Computed values

At the r²SCAN molecular dynamics level, one impact of a neutral 25 eV Ne atom on Cl-terminated Si(100)-(2×1) (one Cl per dimer atom) (straight down the normal, aimed 1.91 Å off the Si atom sitting 1.2 Å below the top and 0.14 Å off the Si atom sitting 2.5 Å below the top, slab at 0 K, at the point of strongest force on the projectile) (remark: the slab is thin for this impact; one trajectory, not a mean) shows a projectile depth d below the host's uppermost atom (d < 0 above it) of 1.40 Å. According to r²SCAN molecular dynamics, one impact of a neutral 25 eV H atom on bare TiN(100) (incident along the normal, aimed at a point 0.1 Å from the highest Ti atom, on a line that passes 0.10 Å from Ti 0.2 Å below the top and 0.10 Å from N 2.2 Å below the top, slab at 0 K, depths below the host's highest atom, negative above it) (remark: the pseudopotentials make the closest collision's repulsion too high; one trajectory, not a mean; leaves out the loss to the electrons, which may be larger) has a projectile depth after 0.1 fs of -2.66 Å, a projectile depth after 1 fs of -2.03 Å, a projectile depth after 1.9 fs of -1.40 Å, a projectile depth after 2.8 fs of -0.78 Å, a projectile depth after 3.5 fs of -0.53 Å and a projectile depth after 4.5 fs of -0.92 Å. At the r²SCAN molecular dynamics level, one impact of a neutral 5 eV Cl atom on bare Cu(111) slab (incidence ⊥ surface, two top-layer Cu atoms 0.71 and 1.90 Å off the incident axis, slab T = 0 K, depth from the top host atom (+ below, − above)) (remark: one trajectory, not a mean) shows a projectile depth after 70.9 fs of -1.79 Å, a projectile depth after 87.8 fs of -2.17 Å, a projectile depth after 166.3 fs of -2.34 Å, a projectile depth after 261.7 fs of -1.81 Å, a projectile depth after 382.4 fs of -1.77 Å and a projectile depth after 495.4 fs of -2.37 Å. At the r²SCAN molecular dynamics level, one impact of a neutral 25 eV Xe atom on amorphous SiO2 with 4.1 Si-CH3 per nm² (normal incidence, trajectory passing 0.98 Å from a H atom 1.2 Å above the top and 1.54 Å from a H atom 1.4 Å above the top, slab at 0 K, depth measured down from the host's highest atom, negative above it) (remark: one trajectory, not a mean; a learned potential made the glass) shows a projectile depth after 1.3 fs of -4.40 Å, a projectile depth after 11.8 fs of -3.76 Å, a projectile depth after 22.3 fs of -3.13 Å, a projectile depth after 34.3 fs of -2.45 Å, a projectile depth after 46.3 fs of -1.84 Å and a projectile depth after 61.3 fs of -1.18 Å. At the r²SCAN molecular dynamics level, one impact of a neutral 50 eV Ar atom on Cl-terminated Si0.5Ge0.5(100)-(2×1) (one Cl per dimer atom) (impinging along the normal 0.1 Å from the top atom (Cl), path 0.10 Å from Cl raised 2.0 Å above the top and 0.75 Å from Ge at the top, 0 K substrate, snapshot at maximum force on the projectile) (remark: the slab is thin for this impact; one trajectory, not a mean) shows a projectile depth d below the host's uppermost atom (d < 0 above it) of -3.14 Å. At the r²SCAN molecular dynamics level, one impact of a neutral 25 eV Ar atom on monolayer WSe2 (0° incidence (along the surface normal), flight line 1.12 Å from Se at the top and 1.16 Å from W 1.7 Å beneath the top, slab temperature 0 K, depth = distance below the highest host atom, negative if above) (remark: one trajectory, not a mean) shows a projectile depth after 59.8 fs of -0.83 Å, a projectile depth after 75 fs of -1.41 Å, a projectile depth after 88.1 fs of -2.03 Å, a projectile depth after 112.3 fs of -3.29 Å and a projectile depth after 124.1 fs of -3.92 Å.